According to HSE06, La6Sb3Se2S (C2/m) ([010] axis strained uniaxially by -1.5%) has a N(E) within ~0.4 eV of E_F of 0.345 states/eV per atom, an energy difference ΔE with respect to the unstrained lattice of 3.585 meV/atom and a uniaxial normal stress (compression negative) of -2.550 GPa.
At the HSE06 level, Ti3ReCo2 (P4/mmm) shows a N(E) within ~0.2 eV of E_F of 0.476 states/eV per atom, a c11 of 256.2 GPa, a c12 of 283.2 GPa, a c13 of 98.51 GPa, a c33 of 410.4 GPa and a c44 of 78.63 GPa.
According to PBEsol, YBaF5 (P4/mmm) (-2.25% biaxial strain in (001), no Poisson relaxation) has a minimum optical phonon frequency ω_min at the Γ point (imaginary modes negative) of 97.98 1/cm, an average ε_∞ of 2.776, a n_avg (long-wavelength limit, mean over directions) of 1.666 and a birefringence Δn (n_e − n_o) of -0.022.
According to HSE06, AlInCaCl5F (P1) has an effective mass of electrons of 1.02 mₑ.
According to r2SCAN+D3(BJ)-ATM, CdBeSe2 (Pmn2_1) has a formation enthalpy of -0.78 eV atom⁻¹.
According to r2SCAN+D3(BJ)-ATM, TiY2CaO6 (R3) has an average ε_∞ of 4.206, a n_avg (long-wavelength limit, mean over directions) of 2.051 and a birefringence Δn (n_e − n_o) of -0.063.
At the r2SCAN level, OsThH6 (R-3m) shows a unit-cell parameter a of 4.545 Å, a c-axis length of 11.63 Å, a density of 10.26 g/cm^3, a mean nearest-neighbour distance of 1.785 Å, a minimum first-shell coordination distance d_min of H of 1.683 Å and a longest H–X distance (X = first-shell neighbor) of 1.683 Å.
According to HSE06, scheelite lutetium orthoniobate (I4_1/a) has a calculated band gap E_g of 5.49 eV.